Calculated properties

formula  space group  method  remark  result
L21 Fe2MnGa  -  r²SCAN  not the ground state  V/N 12.4 Å³ per atom
Sr2TiPbO6  C2/m  r²SCAN  doubtful  reciprocal of the direction-averaged inverse hole effective mass 2.003 mₑ
Mg3HgSe4  P-43m  r²SCAN  -  B_0 50 GPa
Ba3Sr  Pmm2  r²SCAN  -  E_f 0.03 eV per atom